First-principles data

Compound  Symmetry  Case  Functional  Remark  Result
Mn$_{5}$FeCo$_{6}$(010) slab  Cmmm, no. 65  11.9 Å film  r2SCAN meta-GGA  -  total magnetic moment per atom 2.39 μ_B/atom
Ba2MgAg3Sn4  P-4m2  neutral N interstitial, 30-atom cell  DFT (PBEsol)  -  density of states within about 0.4 eV of the Fermi energy 0.423 states/eV per atom
Mg3Ru2PtSn3  P-62m  -  HSE03  -  calculated band gap 0.00 eV
MoRu$_{4}$Co  P$\bar{6}$m2, no. 187  -  r2SCAN meta-GGA  -  density of states within about 0.2 eV of the Fermi energy 0.884 states/eV per atom; spin polarization near the Fermi level -2.41 %; highest spin moment of any atom 1.811 μB
ordered Cd$_{0.75}$Zn$_{0.25}$S$_{0.75}$Te$_{0.25}$  Cm, no. 8  -  HSE06 hybrid DFT  -  minimum interatomic distance 2.395 Å
Ag$_{2}$Zn$_{3}$Al$_{2}$  C2/m, no. 12  cadmium replacing aluminum (Cd$_{\mathrm{Al}}$), 1 in 8  HSE06 hybrid DFT  doubtful: it includes the strain energy of another functional's geometry  energy of substitution 0.09 eV
Ca2RuAg3O6  C2/m  Zn substituting for Ag (3-fold site), 1 in 9  DFT (PBEsol)  not the ground state  density of states within about 0.4 eV of the Fermi energy 0.220 states/eV per atom; spin polarization near the Fermi level -7.62 %; total spin magnetic moment of the cell 7.994 μB; highest spin moment of any atom 1.535 μB
CrGa$_{2}$AlO$_{6}$  R3, no. 146  tin replacing chromium (Sn$_{\mathrm{Cr}}$), 1 in 4  HSE06 hybrid DFT  doubtful: it includes the strain energy of another functional's geometry  energy of substitution 4.86 eV
La$_{3}$SnO$_{2}$  I4/mmm, no. 139  neutral interstitial carbon (C$_{\mathrm{i}}$), 30-atom cell, from the pure elements  HSE06 hybrid DFT  doubtful: it includes the strain energy of another functional's geometry  energy of formation 1.68 eV
LaGa$_{2}$Ge$_{2}$(11$\bar{2}$0) slab  P$\bar{3}$m1, no. 164  8.8 Å film  HSE06 hybrid DFT  doubtful: it includes the strain energy of another functional's geometry  surface energy 0.82 J/m2
ScGeO  -  film with its surfaces parallel to the (100) planes, about 7 Å thick (on the ordered crystal's own axes), with Bi for the outermost Sc  HSE06 hybrid DFT  -  calculated band gap 0.00 eV
GdB2  P6/mmm  (11-20) surface, 8.2 Å film  DFT-LDA  -  density of states within about 0.2 eV of the Fermi energy 0.455 states/eV per atom; spin polarization near the Fermi level -18.76 %; highest spin moment of any atom 7.236 μB
L21 GdCu$_{2}$In  -  -  OFR2  -  density of states within about 0.2 eV of the Fermi energy 0.362 states/eV per atom; average v$_{F}$ 6.631 10⁵ m/s; spin polarization near the Fermi level -15.20 %; highest spin moment of any atom 6.686 μB
TaNbCSe2  Cm  -  rVV10  -  formation energy per atom -0.75 eV/atom
Rh$_{3}$CuAl$_{2}$  P4/mmm, no. 123  neutral aluminum vacancy (V$_{\mathrm{Al}}$), 24-atom cell  r2SCAN meta-GGA  -  average outward relaxation of the first-neighbor shell around the defect -0.036 Å; maximum change in position of a host atom 0.127 Å
AuAg$_{2}$In$_{2}$  Fmm2, no. 42  -  WC  -  density of states within about 0.4 eV of the Fermi energy 0.301 states/eV per atom